Simulation summary

Task: estimate the r2SCAN meta-GGA result for Ce_Hf in hafnium orthosilicate in I41/amd.
Answer: nearest-neighbour Ce–O distance, charge state 0 2.22 Å, displacement of Ce from the lattice site in charge state 0 0.01 Å, nearest-neighbour Ce–O distance, charge state -1 2.29 Å and displacement of Ce from the lattice site in charge state -1 0.02 Å

Q: What does r2SCAN meta-GGA give for Ce_Dy in dysprosia in Ia-3 (on the 8a site with 6 O neighbours at a mean 2.28 Å)?
A: The nearest-neighbour Ce–O distance, charge state 0 is 2.38 Å, the displacement of Ce from the lattice site in charge state 0 is 0.00 Å, the nearest-neighbour Ce–O distance, charge state -1 is 2.39 Å and the displacement of Ce from the lattice site in charge state -1 is 0.11 Å.

Q: What does r2SCAN meta-GGA give for Ce_Zr in ordered Hf0.5Zr0.5O2 in P-1 (an ordered alloy)?
A: The nearest-neighbour Ce–O distance, charge state -1 is 2.22 Å and the displacement of Ce from the lattice site in charge state -1 is 0.08 Å.